First-principles data

When a 4-atom Ni cluster on TiN(111) capped by 1 ML F occupying the N sites of the following layer (most stable structure that is 3D or stands on the surface) is calculated with r²SCAN+rVV10 (remark: an idealized termination), the minimum Ni-Ni interatomic distance in the cluster is 2.24 Å, the d_min to surface F is 2.00 Å, the Bader charge transfer from the cluster to the support (positive when the cluster loses electrons) is 0.81 e, the net spin magnetization of the cluster by Hirshfeld partitioning is 3.2 μB and the adhesion energy relative to the free cluster frozen in its supported geometry (positive = bound) is 1.59 eV.